Compound  Symmetry  System  Theory  Remark  Lowest principal value of the elastic dipole difference, saddle point minus orientation-averaged ground state (positive = expansive) [eV]  Intermediate principal value of the saddle-point elastic dipole tensor relative to the orientation-averaged ground state (positive = expansive) [eV]  Largest principal value of the saddle-point elastic dipole tensor relative to the orientationally averaged ground-state dipole tensor (positive for lattice expansion) [eV]
monoclinic hafnium oxide  P2$_1$/c  migration of the S$_{O}$–V$_{O}$ pair, path: the lowest for long-range travel within one plane, charge 0  HSE06  a rival form or path lies close; not checked against measurements  3.3  4.6  12.5
zinc-blende gallium arsenide  -  H$_{i}$ migration, path: the lowest for long-range travel, charge +1  PBEsol  the same calculation in r2SCAN missed its lab check  -5.4  -1.6  -1.4
wurtzite AlN  P63mc  Mn migration by the interstitial mechanism, path: the lowest for long-range travel within one plane, charge +2  r2SCAN  the supercell may bias an open shell's anisotropy; not checked against measurements  -1.5  -1.1  10.3
C54 titanium disilicide  Fddd  H$_{i}$ migration, path: the lowest for long-range travel along one line  PBEsol  a rival form or path lies close; not checked against measurements  -1.3  -0.8  4.4